Computed values

## monoclinic HfO2, point defect Hf_i, charge +1, spin 1/2, about C1 symmetry, nucleus: Hf with 7 O at 2.11 to 2.47 Å and 2 Hf at 2.56 to 2.72 Å, part of the defect and with the most spin
DD-PBE0 on HSE06 geometries results
remark: hardly checked against measurements for such a metal; the orbital term is left out, and may be large; the isotropic part lacks core polarization
Hf-177 isotropic HFCC: 162 MHz
axial hyperfine constant b of hafnium-177 with A∥ = a + 2b: 16.3 MHz